Calculated properties

Al8P7As (space group #160)
functional: r2SCAN+D4
hole mass (harmonic mean over directions): 0.436 m_e